Within DFT (r2SCAN), AuCo₂Zr₂ (P4/mbm, No. 127) (remark: metallic, and in good metals electrons carry most of the heat) is found to have a bulk over shear modulus of 2.21, a longitudinal sound speed of 4.84 km/s, a transverse sound speed of 2.57 km/s, a mean sound speed of 2.87 km/s, a Debye temperature of 336 K and a minimum lattice thermal conductivity of 0.86 W/(m K).